Computed values

a regular Si-Si bond near the interface of SiO2 on relaxed Si0.5Ge0.5(001), 0.7 Å into the Si0.5Ge0.5 from interface 2, total charge +1, reaction: Si-H-Si → Si-Si + H on a nearby anion; HISS + transition-state theory with a kT/h prefactor (remark: one path at one site in one model; the products have a lower arrangement; not checked against measurements); log10 of the ZPE-corrected reverse rate constant in s⁻¹ at 125 °C: -5.3; log10 of the ZPE-corrected reverse rate constant in s⁻¹ at 400 °C: 2.4
Si dangling-bond defect of the Si_2O≡Si type near the interface of Al₂O₃ on Si(001), 0.6 Å into the Si from interface 1, the upper (001) face of Si against Al2O3, total charge 0, reaction: Si-H + NH3 → Si-NH2 + H2; HISS + transition-state theory with a kT/h prefactor (remark: one path at one site in one model; the bonds that change differ from those named; the products have a lower arrangement; not checked against measurements); log10 of the ZPE-corrected reverse rate constant in s⁻¹ at 125 °C: 4.6; log10 of the ZPE-corrected reverse rate constant in s⁻¹ at 400 °C: 8.2
V_O near the a-La₂O₃/a-SiO₂ interface, 1.2 Å into the amorphous SiO2 from interface 1, total charge 0, reaction: Si-Si + a free H atom → Si• + H-Si, or a bridge of H; HSE06 + transition-state theory with a kT/h prefactor (remark: one path at one site in one model; not checked against measurements); log10 of the ZPE-corrected reverse rate constant in s⁻¹ at 125 °C: -0.9; log10 of the ZPE-corrected reverse rate constant in s⁻¹ at 400 °C: 5.0
Si₀.₇₅Ge₀.₂₅(110)/SiO₂ interface with Si₀.₇₅Ge₀.₂₅ pseudomorphically strained to Si, Si dangling bond (backed by three Si, a centre of the Pb family) near the interface, 0.9 Å into the Si0.75Ge0.25 from interface 1, total charge 0, reaction: Si• + NH3 → Si-NH2 + H; r²SCAN + transition-state theory with a kT/h prefactor (remark: one path at one site in one model; the bonds that change differ from those named; the released atom ends up bonded, not free; the products have a lower arrangement; not checked against measurements); log10 of the ZPE-corrected reverse rate constant in s⁻¹ at 125 °C: 10.7; log10 of the ZPE-corrected reverse rate constant in s⁻¹ at 400 °C: 11.8
In dangling bond (backed by two As and two O) near the Al₂O₃/In-terminated InAs(001) interface, 1.0 Å into the InAs from interface 1, the upper cation-terminated (001) face of InAs against Al2O3, total charge 0, reaction: In• + HF → In-F + H; LC-ωPBE + transition-state theory with a kT/h prefactor (remark: one path at one site in one model; the released atom ends up bonded, not free; an end point may not be fully relaxed; may include a change elsewhere in the stack; a carrier stays in the bands, so the reacting atoms have another charge; not checked against measurements); log10 of the ZPE-corrected reverse rate constant in s⁻¹ at 125 °C: 7.8; log10 of the ZPE-corrected reverse rate constant in s⁻¹ at 400 °C: 10.1
vacant N site near the boundary between Al₂SiO₅ and GaN(0001), 6.2 Å into the GaN from interface 2, the N face, (000-1), of GaN against Al2SiO5, total charge +2, reaction: H in the N vacancy → the vacancy + H on a nearby anion; HSE06 + transition-state theory with a kT/h prefactor (remark: one path at one site in one model; the products have a lower arrangement; not checked against measurements); log10 of the ZPE-corrected reverse rate constant in s⁻¹ at 125 °C: 3.3; log10 of the ZPE-corrected reverse rate constant in s⁻¹ at 400 °C: 7.4
O dangling bond (backed by two Al) near the interface of amorphous Al₂O₃ on monolayer MoS₂, 1.6 Å into the amorphous Al2O3 from interface 1, total charge 0, reaction: O-H + H′2 → O-H′ + HH′; r²SCAN+rVV10 + transition-state theory with a kT/h prefactor (remark: one path at one site in one model; an end point may not be fully relaxed; more than one step, with one saddle converged; not checked against measurements); log10 of the ZPE-corrected reverse rate constant in s⁻¹ at 125 °C: -4.7; log10 of the ZPE-corrected reverse rate constant in s⁻¹ at 400 °C: 2.7